Calculated properties

| Formula | Symmetry | Case | Method | Result |
|---|---|---|---|---|
| Hf3SnS6Se2 | - | isolated sheet | r²SCAN | energy of formation -1.39 eV/atom |
| t-barium tetrafluorostannate | - | isolated sheet, 2 layers | PBEsol | calculated band gap 3.31 eV |
| Bi5SbTe9 | Cm, no. 8 | isolated sheet, 2 layers | SevenNet-l3i5+D3(BJ) (machine-learned potential) | cleavage energy 0.45 J/m2 |
| WSeTe | P63mc | sheet, 3 layers | HSE06 | calculated smallest direct gap 0.763 eV |